Within ωB97M-V/SMD//B3LYP-D4 with no outer waters, aqueous [Co(C6H4O7)(H2O)3]⁻ (octahedral, singlet, ligand bound by 1 alcohol O and 2 carboxyl O; ligand, in any protonation state: citrate) is found to have a Wiberg bond order from Co to the ligand's alcohol O of 0.59, a lowest Wiberg bond order from Co to the ligand's carboxyl O of 0.41, a highest Wiberg bond order from Co to the ligand's carboxyl O of 0.45, a lowest Wiberg bond order from Co to water of 0.22 and a highest Wiberg bond order from Co to water of 0.29.